DFT results

Task: estimate the DFT-HSE06 result for Au (space group Fm-3m) (+1.2% uniaxial strain along [110]).
Answer: density of states within about 0.2 eV of the Fermi level 0.230 states/eV per atom and mean Fermi velocity 16.62 10⁵ m/s

Q: What does DFT-HSE06 give for Pt4Ni3PdAu4Al4 (space group I4mm) (constrained to the Pt4Ni3PdAu4Ga4 lattice)?
A: The theoretical band gap is 0.0 eV.

Task: estimate the DFT-PBEsol result for Ag6Au2In (space group Immm).
Answer: lowest optical phonon at the zone centre (negative if imaginary) 72.73 cm⁻¹

Task: estimate the MACE-MPA-0 (machine-learned potential) result for pseudobrookite-type Sc2TiO5.
Answer: volume 13 Å³/atom